DFT results

Zn2SnO4 (P4122) with Ce on 6.25% of the Zn sites (1.5×10²¹ cm⁻³), periodic array of neutral dopants, site beside 4 O, at the undoped r2SCAN lattice, site symmetry 2, no spin-orbit coupling | HSE06 on r²SCAN geometries (remark: not checked against measurements; unreliable, as the coarse k-mesh may polarize the carriers falsely) | valence-band-edge spin splitting ΔEv (minority − majority) 0.003 eV | difference in conduction band edge energy between spin channels (minority minus majority) 0.034 eV